DFT results

detailed balance with unit sticking on optB88-vdW//rev-vdW-DF2 predicts that cyclo[CH(SiH3)CHCHCHCH] adsorbed on Si-terminated hexagonal MoSi2(10-11) (remark: the same calculation in rev-vdW-DF2 missed its lab check on binding energies) has a log10 k$_{des}$ (s⁻¹) at 200 °C of 5.7, a log10 k$_{des}$ (s⁻¹) at 300 °C of 7.8 and a log10 k$_{des}$ (s⁻¹) at 400 °C of 9.3.
LDA gives ferroelectric orthorhombic (Pca2_1) HfO$_{2}$ with 3.12% uncompensated oxygen vacancies (per O site) (Hf$_{32}$O$_{62}$ cell, energetically most favorable orientation of this phase when held to the polar phase's (001) plane at 0% equibiaxial strain) (remark: not checked against measurements) a ΔE relative to the polar Pca2_1 film of 0.0 meV per formula unit.
rev-vdW-DF2 gives the reaction cyclo[C(CH3)(O)CHCHCHCHCH]* → PhMe* + O* on Mo(110) a stretched C-O bond length in the TS geometry (bond breaking) of 1.74 angstrom, an absolute value of the transition-state imaginary frequency, frozen slab of 330 cm^-1, a total net Bader charge of the adsorbed species in the TS geometry of -1.75 e and a ΔZPE‡ (forward) of -0.05 eV.
LAK ΔSCF on r2SCAN geometries predicts that an O atom (neighbours Ga at 1.89 Å (which has 4 O), In at 2.06 Å (5 O), In at 2.07 Å (5 O); 2.47 Å from the defect) at interstitial H (charge -1; as H on metal; nearest metals Ga at 1.8 Å, Zn at 1.8 Å, Zn at 2.0 Å, Ga at 2.7 Å and In at 3.5 Å) in amorphous InGaZnO4 (cooled at 270 K/ps) (remark: not checked against measurements; a learned potential made the glass; usually not the lowest form at this charge; without the cell's charged background, about 0.2 eV higher per unit of positive charge) has an O 1s chemical shift in binding energy, referenced to the average of all O sites in the defect-free film of -0.12 eV.